Calculations on Ti<sub>2</sub>Ag<sub>3</sub> [No. 12] with PBEsol yield a lowest q = 0 optical phonon frequency ν<sub>opt</sub> (minus sign if imaginary) of 115.0 cm-1.

With MACE-MPA-0+D3(BJ) (machine-learned potential), we obtain for CdHg<sub>2</sub>Se<sub>3</sub> [No. 36] a V/N of 29 Å^3/atom.